{"formula": "V2Mo3O12", "sg": "Pbcn", "xc": "r2SCAN+U", "volume [Å³ per atom]": 16.6}
{"formula": "CsSc8Ge2S8", "sg": "P2/m", "xc": "DFT-r2SCAN", "volume [Å³ per atom]": 22.8}
{"formula": "Sc5Hf5C2N8", "sg": "R-3m", "xc": "DFT-r2SCAN", "volume [Å³ per atom]": 11.7}
{"formula": "barium tungsten oxide Ba13W10O39", "sg": "R-3m", "xc": "DFT-r2SCAN", "volume [Å³ per atom]": 14.1}
{"formula": "LuBi2Cu3O3Se3", "sg": "Pmmn", "xc": "DFT-r2SCAN", "volume [Å³ per atom]": 16.8}
{"formula": "calcium bismuth oxide CaBi2O6", "sg": "P-31m", "xc": "DFT-HSE06", "volume [Å³ per atom]": 14.7}
{"formula": "AgIrO3", "sg": "F-43m", "xc": "DFT-r2SCAN", "volume [Å³ per atom]": 12.8}
{"formula": "TlMgF3", "sg": "Fd-3m", "xc": "r2SCAN+rVV10", "volume [Å³ per atom]": 14.7}